* orthorhombic TiZnSr₂O₅ [Ima2, no. 46]: DFT (r2SCAN) net magnetic moment μ 0.00 μB per atom
* tetragonal Cu₃Pd [I4/mmm, no. 139]: DFT (r2SCAN) net magnetic moment μ 0.00 μB per atom
* fergusonite NbTmO₄: DFT (r2SCAN) (remark: 4f moments left out) net magnetic moment μ 0.00 μB per atom
* monoclinic WO2 [P21/c]: DFT (r2SCAN) net magnetic moment μ 0.00 μB per atom